Within PBEsol, randomly distributed substitutional Cl on Ni sites in nickel monoaluminide (NiAl) in Pm-3m (11.8 per 100 lattice sites, or 24% of the Ni sites) (remark: the lattice partly rebuilt itself on relaxing; a cell changed shape, which a film might not allow) is found to have a root-mean-square displacement of atoms from their ideal lattice positions of 1.02 angstrom and a largest principal strain against the equal-volume perfect lattice in any cell, good to 2 points of 20.9 %.

Randomly distributed C interstitials in cobalt aluminide (CoAl) in Pm-3m (11.8 per 100 lattice sites, begun with parallel moments) was studied in PBEsol (remark: a cell changed shape, which a film might not allow; not fully relaxed), where its root-mean-square displacement of atoms from their ideal lattice positions equals 0.21 angstrom, its largest principal strain against the equal-volume perfect lattice in any cell, good to 2 points equals 3.9 %, its mean number of aluminum neighbours around an interstitial equals 3.6 and its mean number of cobalt neighbours around an interstitial equals 2.2.

Within PBEsol, randomly placed Cu atoms on Ni sites in NiSi in Pnma (3.1 per 100 lattice sites, or 6% of the Ni sites) is found to have a root-mean-square displacement of atoms from their ideal lattice positions of 0.04 angstrom and a largest principal strain against the equal-volume perfect lattice in any cell, good to 2 points of 2.3 %.

Randomly distributed substitutional Sn on Ru sites in ruthenium (Ru) in P63/mmc (3.1 per 100 lattice sites) was studied in PBEsol, where its root-mean-square displacement of atoms from their ideal lattice positions equals 0.05 angstrom and its largest principal strain against the equal-volume perfect lattice in any cell, good to 2 points equals 0.3 %.

Randomly placed Pt atoms on Al sites in Al in Fm-3m (2.9 per 100 lattice sites) was studied in PBEsol, where its root-mean-square displacement of atoms from their ideal lattice positions equals 0.05 angstrom and its largest principal strain against the equal-volume perfect lattice in any cell, good to 2 points equals 0.9 %.

Randomly distributed substitutional Co on Si sites in dicobalt silicide (Co2Si) in Pnma (12.0 per 100 lattice sites, or 36% of the Si sites, begun with parallel moments) was studied in PBEsol, where its root-mean-square displacement of atoms from their ideal lattice positions equals 0.09 angstrom and its largest principal strain against the equal-volume perfect lattice in any cell, good to 2 points equals 0.9 %.